Relaxed structures from a DFT study of cleavage through a sheet of Ni on Cu sites in the (100) plane of Cu (Fm-3m); 3.92 Ni per nm² or 1 per 4 primitive cells of the plane, neutral cell, cut between atomic planes 1.79 Å apart

They can include metastable forms, forms that only their symmetry keeps from distorting, and reference structures, such as a clean host or a free molecule. Many lattices were held, and may come from another functional. Learned potentials proposed many of the starting structures, and made any amorphous part.

A slab (31 Cu and 1 Ni atoms), relaxed in r2SCAN with the first 8 atoms held:
32
Lattice="5.0534 0 0 0 5.0534 0 0 0 25" pbc="T T F"
Cu 0 0 11.61
Cu 2.527 0 11.61
Cu 0 2.527 11.61
Cu 2.527 2.527 11.61
Cu 1.263 1.263 13.397
Cu 3.79 1.263 13.397
Cu 1.263 3.79 13.397
Cu 3.79 3.79 13.397
Cu 1.263 1.263 6.286
Cu 3.79 1.263 6.286
Cu 1.263 3.79 6.286
Cu 3.79 3.79 6.286
Cu 0 0 8.021
Cu 2.527 0 8.02
Cu 0 2.527 8.02
Cu 2.527 2.527 8.02
Cu 1.263 1.263 9.819
Cu 3.79 1.263 9.819
Cu 1.263 3.79 9.819
Cu 3.79 3.79 9.819
Cu 0 0 15.188
Cu 2.527 0 15.186
Cu 0 2.527 15.186
Cu 2.527 2.527 15.192
Cu 1.262 1.262 16.989
Cu 3.791 1.262 16.989
Cu 1.262 3.791 16.989
Cu 3.791 3.791 16.989
Ni 0 0 18.652
Cu 2.527 0 18.723
Cu 0 2.527 18.723
Cu 2.527 2.527 18.725

A periodic cell of the crystal with a sheet of the guest (Cu31Ni), relaxed in r2SCAN with its height free:
{"group": "P4/mmm", "cell": {"a": 5.053, "c": 14.276}, "sites": [["Cu", "1a", 0, 0, 0], ["Cu", "1c", 0.5, 0.5, 0], ["Cu", "1d", 0.5, 0.5, 0.5], ["Cu", "2e", 0, 0.5, 0.5], ["Cu", "2f", 0, 0.5, 0], ["Cu", "2g", 0, 0, 0.2503], ["Cu", "2h", 0.5, 0.5, 0.2507], ["Cu", "4i", 0, 0.5, 0.2504], ["Cu", "8r", 0.2491, 0.2491, 0.3758], ["Cu", "8r", 0.2501, 0.2501, 0.1252], ["Ni", "1b", 0, 0, 0.5]]}
